Calculated properties

With DFT (LDA), we obtain for W2O3I4 [#12] (remark: doubtful: it includes the strain energy of another functional's geometry) a formation energy of -1.5 eV/atom.

Calculations on YGaCu2O4 [#44] with SOGGA11 (remark: doubtful: it includes the strain energy of another functional's geometry) yield a formation energy of -1.4 eV/atom.

Calculations on Cd2SnSiAs4 [#82] with mBEEF (remark: doubtful: it includes the strain energy of another functional's geometry) yield a formation energy of -0.2 eV/atom.

Calculations on Mg4Au3Cu [#166] with hybrid DFT (HSE06) (remark: doubtful: it includes the strain energy of another functional's geometry) yield a formation energy of -0.5 eV/atom.

Calculations on a sheet of ZrMo2Se4Te2 [Cm] (1 layer) with HSE06+D3(BJ) (remark: doubtful: it includes the strain energy of another functional's geometry) yield a formation energy of -0.5 eV/atom.

With optB88-vdW, we obtain for C7NH3Se [#1] (remark: doubtful: it includes the strain energy of another functional's geometry) a formation energy of 0.1 eV/atom.

Calculations on Y4Hf2As5P [#8] with DFT (r2SCAN) yield a formation energy of -1.6 eV/atom.

Calculations on VMnGa [I4mm] with MACE-MPA-0 (machine-learned potential) yield a formation energy of -0.3 eV/atom.

Calculations on Ta2NbMo13 [#123] with MACE-MPA-0 (machine-learned potential) yield a formation energy of -0.1 eV/atom.

With DFT (r2SCAN), we obtain for Co3NiCu4 [#42] a formation energy of 0.1 eV/atom.

Calculations on Sr3ZnIn [#63] with hybrid DFT (HSE06) (remark: doubtful: it includes the strain energy of another functional's geometry) yield a formation energy of -0.3 eV/atom.

Calculations on Al3Ga3P5As [#1] with PET-OMAD-S (machine-learned potential) yield a formation energy of -0.5 eV/atom.

With rVV10, we obtain for a 2D sheet of Sn3Ge2Se10 [#12] (layer count 1) a formation energy of -0.1 eV/atom.

With PET-OMat-S (machine-learned potential), we obtain for V2Ru [#164] a formation energy of -0.2 eV/atom.

With hybrid DFT (HSE06), we obtain for orthorhombic TlO4Cl [Pnma] a formation energy of -0.2 eV/atom. Measurements on TlO4Cl (Pnma) find a formation enthalpy of -138 kJ/mol (orthorhombic, 298 K).

Calculations on Fe4RuCo4Ni [#6] with DFT-PBEsol yield a formation energy of 0.1 eV/atom.

With DFT (r2SCAN), we obtain for Ba3LaO4 [#12] a formation energy of -2.9 eV/atom.

With MACE-MPA-0 (machine-learned potential), we obtain for SnSi3 [#1] a formation energy of 0.3 eV/atom.

With DFT (r2SCAN), we obtain for LaAlTaNbO8 [#3] a formation energy of -3.2 eV/atom.

With DFT-PBEsol, we obtain for Pb3S2Se [#15] a formation energy of -0.5 eV/atom.

With DFT-PBEsol, we obtain for LaY5Sb6 [#12] a formation energy of -1.2 eV/atom.

Calculations on Fe3NiGa12 [Amm2] with DFT (r2SCAN) (remark: doubtful: it includes the strain energy of another functional's geometry) yield a formation energy of -0.1 eV/atom.

Calculations on SrCa2Ga9 [#166] with SG4 yield a formation energy of -0.4 eV/atom.

With SevenNet-l3i5+D3(BJ) (machine-learned potential), we obtain for Cs2NiCl5 [#107] a formation energy of -1.3 eV/atom.

With OFR2, we obtain for Ta3TiVC5 [I4mm] (remark: doubtful: it includes the strain energy of another functional's geometry) a formation energy of -0.8 eV/atom.

With DFT-PBEsol, we obtain for SrCa7Ni4 [#1] a formation energy of -0.1 eV/atom.

Calculations on ZrTi3Fe2As3 [#38] with DFT-PBEsol yield a formation energy of -0.8 eV/atom.

With DFT-PBEsol, we obtain for Cu4CoSn2S7 [C2] (remark: not the ground state) a formation energy of -0.4 eV/atom.

With DFT (LDA), we obtain for Na3Ca3Sb2Bi [P-62m] (remark: doubtful: it includes the strain energy of another functional's geometry) a formation energy of -0.8 eV/atom.

Calculations on MgZn2V2O8 [C2/m] with r2SCAN+D3(BJ)-ATM yield a formation energy of -2.4 eV/atom.

Calculations on HfTi3Se8 [P1] with DFT (r2SCAN) yield a formation energy of -1.1 eV/atom.

Calculations on Y3C2 [#166] with AM05 (remark: doubtful: it includes the strain energy of another functional's geometry) yield a formation energy of -0.3 eV/atom.